Computed values

Compound	Space group	System	Method	Remark	²⁹Si isotropic hyperfine coupling constant [MHz]	²⁹Si anisotropic hyperfine parameter b (with A∥ = a + 2b) [MHz]
diamond cubic Si	Fd-3m	interstitial C next to interstitial C, charge -1, spin 1/2, about Cs symmetry, nucleus: Si with 1 C at 1.79 Å and 3 Si at 2.33 to 2.38 Å, 1.79 Å from the atom with the most spin	PBEsol on HSE06 geometries	the isotropic part lacks core polarization	14.3	0.87
4H-SiC	P63mc	C on Si's site next to a vacancy of Si, 4H polytype, charge -3, spin 1/2, on the hexagonal site of Si and the quasi-cubic site of Si, about Cs symmetry, nucleus: Si with 4 C at 1.87 to 1.89 Å, 4.64 Å from the atom with the most spin, mean of 2 alike	DD-PBE0 on HSE06 geometries	the isotropic part lacks core polarization	-8.72	-1.50